First-principles data

r²SCAN+D3(BJ) run on TiGeO₄ (110) (C2/m), 10.5-Å-thick slab finished: surface energy = 0.93 J/m^2
PBEsol run on PdNi7 (P4/mmm), Cu substituting for Ni (site 2 of 4), 7.14% Cu finished: a-axis length = 2.523 Å, lattice constant c = 13.85 Å, average bond length at the dopant site (12 nearest neighbors) = 2.479 Å, relative variation of the volume per atom = 0.430 %
HLE16 run on HBiSe₂O₆ (Cmc2₁), isolated sheet, 1L nanosheet (remark: doubtful) finished: VBM depth below vacuum = 8.29 eV
HSE06+D3(BJ) run on MoTaSe₃Te (Cm), isolated sheet, 1L nanosheet finished: VBM depth below vacuum = 5.56 eV
OFR2 run on Ag₄Ti (100) (I4/m), 12.8-Å-thick slab (remark: doubtful: the average over energy may be far from the value at the Fermi level itself, and can even change the other way) finished: DOS near EF (about ±0.2 eV) = 0.678 states/eV per atom
r2SCAN run on CuScY (I4mm), neutral Sc-site vacancy, simulation box of 27 atoms finished: DOS near EF (about ±0.4 eV) = 1.007 states/eV per atom
rVV10 run on Zn₂MgO₃ (Amm2), Ga-on-Zn substitution (site 3 of 4), on 1 of 8 sublattice sites finished: substitution energy = 0.22 eV
r²SCAN+D3(BJ) run on Nb₂CSe₂ (P-3m1) finished: DOS near EF (about ±0.4 eV) = 0.226 states/eV per atom